DFT results

With DFT-HSE06, we obtain for a sheet of Ge2TeSe (remark: doubtful: it includes the strain energy of another functional's geometry) an enthalpy of mixing from the two-dimensional end members GeSe and GeTe of the same structure type of 4.657 meV per atom.